Computed values

| formula | space group | case | method | remark | result |
|---|---|---|---|---|---|
| germanium | - | (Va_Ge–Sb_Ge) defect complex, at the measured lattice, charge 0, spin 1/2, about Cs symmetry, nucleus: Sb with 3 Ge at 2.64 to 2.66 Å, part of the defect, 3.56 Å from the atom with the most spin | hybrid DFT (HSE06) | the isotropic part lacks core polarization | A_iso(¹²¹Sb) 325 MHz; ¹²¹Sb dipolar hyperfine coupling T (A∥ = a_iso + 2T) -12.7 MHz |
| ruthenium | P6_3/mmc, No. 194 | decohesion at a (0001) layer of arsenic atoms substituting for ruthenium, 3.95 As atoms/nm² (1 per 4 primitive surface cells), charge-neutral supercell, cleaved between atomic layers 2.13 Å apart | DFT (r2SCAN) | not checked against measurements; r2SCAN probably overstates the clean faces' magnetism | change in unrelaxed cleavage energy per As atom with respect to the pristine crystal -2.13 eV; maximum traction under rigid separation 31.8 GPa; peak traction change Δσ_max/σ_max,0 relative to the pure crystal -19.8 % |
| the reaction CH3NCH2* → CH2NCH2* + H* on Pt(111) | - | - | r²SCAN+rVV10//rev-vdW-DF2 | not checked against measurements | reaction energy with each species adsorbed separately -0.05 eV |
| amorphous Ga-Zn oxide (Ga:Zn = 5:1) | - | Zn atom (neighbours O at 1.96, 1.96, 2.07 and 2.08 Å; nearest metal Ga at 2.92 Å; 3.93 Å from the defect) at an O vacancy (charge +2; the missing O was bonded to 3 Ga; nearest metals Ga at 1.5 Å, Ga at 2.0 Å, Ga at 2.8 Å, Ga at 3.0 Å and Ga at 3.4 Å) | r²SCAN ΔSCF | not checked against measurements; a learned potential made the glass; without the cell's charged background, about 0.2 eV higher per unit of positive charge | Zn 2p binding energy relative to the average for zinc in the defect-free film -0.25 eV |
| Ga–O bond cleavage in the gallium silicate cluster model Ga(OH)2(H2O)–OSi(OH)3 by HF with H3O⁺ in aqueous solution | - | 3 more waters included explicitly, 1 mol dm⁻³ etchant with its components already associated, metal first takes up the new ligand | ωB97M-V/C-PCM//B3LYP-D4 | this method missed its lab check; the metal has fewer neighbors than in many solids, so may react far more easily than its film; the metal may hold too few waters; ωB97M-V's barriers on metals are below measured ones; forms with a further bridge, which can be much lower, were left out | activation free energy at 25 °C (largest rise from the reactants or any earlier minimum) 61.8 kJ/mol; log₁₀(k_TST/s⁻¹) per bond (25 °C, [preassociated etchant] = 1 M) 2.0 |
| bixbyite dysprosium sesquioxide | - | ruthenium substitutional on dysprosium, on the 8a site with 6 O neighbours at a mean 2.28 Å | hybrid DFT (HSE06) | less sure for a partly filled d or f shell; a charge may not be stable; the host's gap may be too narrow | E(−3/−1) - E_VBM 5.31 eV; E_CBM - E(−3/−1) 0.16 eV |
| zinc-blende GaAs | F-43m | Be on Ga's site next to Sn on Ga's site, charge 0, Cs symmetry, local vibrational mode: the 2nd highest of 3 | RPBE at r²SCAN's lattice | - | harmonic mode frequency ω (64-site supercell, Brillouin zone sampled at one point) 521 1/cm |
| decomposition of surface-bound MoOCl4 to surface-bound MoCl4 and O on Mo(321) with 7.2 coadsorbed CO per nm² | - | A = 1.11 nm² | rev-vdW-DF2 | the saddle has no imaginary mode on a rigid slab; the layer rearranges into a higher form than its reference, and a lower one may exist; further bonds break past the saddle | molybdenum-oxygen distance in the activated complex (bond being broken) 2.68 angstrom; net Bader charge of the adsorbate at the transition state -2.00 e; zero-point energy correction to the forward activation energy -0.01 eV |